O vacancy plus F close to the interface between monoclinic-phase HfO2(001) and amorphous SiO2, 0.2 Å from interface 1 in m-HfO2; TASK (remark: one site in one model; shallow levels aren't counted; the defect moves or rebonds away from this site; includes a wider rearrangement of the stack; its depth differs with its charge); lowest-formation-energy charge state at the VBM of monoclinic HfO2: 1 e; stable charge state at E_F = E_CBM of monoclinic HfO2: -1 e